Simulation summary

When a (010)-oriented surface of MgMnBi2S4Cl2 (C2/m) (7.7 Å thick) is calculated with N12-SX (remark: not the ground state), the maximum site-projected spin moment is 4.365 μ_B.
When BaHo2PdO5 (P4/mbm) is calculated with DFT-r2SCAN, the maximum site-projected spin moment is 3.898 μ_B.
When MgFe2P2O8 (P1) is calculated with DFT-r2SCAN, the maximum site-projected spin moment is 3.647 μ_B.
We ran DFT-r2SCAN on KGdPdO3 (C2/m) and found that its maximum site-projected spin moment is 6.747 μ_B.